Simulation summary

Crystal  Symmetry  System  Functional  Conduction band minimum below the vacuum level [eV]
Au2CsRb  Amm2  (110)-oriented surface, 12.1 Å film  hybrid DFT (HSE06)  2.07
triclinic thallium antimony sulfide  -  (100)-oriented surface, 8.6 Å film  v2-sregTM  3.69